First-principles data

Task: estimate the r2SCAN+rVV10 result for Hf19C16As4 (P-3m1, #164).
Answer: calculated density 12.15 g/cm^3, energy relative to competing phases 39 meV atom⁻¹, E_coh 7.81 eV per atom and DOS at the Fermi level 0.20 per eV per atom

Q: What does DFT-r2SCAN give for Ta2N3 (P-4m2, #115)?
A: The calculated density is 13.14 g/cm^3, the energy relative to competing phases is 43 meV atom⁻¹, the E_coh is 7.30 eV per atom and the DOS at the Fermi level is 0.20 per eV per atom.

Q: What does DFT-r2SCAN give for Li2TaNbO6 (R3)?
A: The calculated density is 6.05 g/cm^3, the energy relative to competing phases is 2 meV atom⁻¹ and the E_coh is 6.33 eV per atom.

Q: What does DFT-r2SCAN give for Hf12Re5Os4Ag5 (Cmmm, #65)?
A: The calculated density is 15.79 g/cm^3, the energy relative to competing phases is -5 meV atom⁻¹ and the DOS at the Fermi level is 0.36 per eV per atom.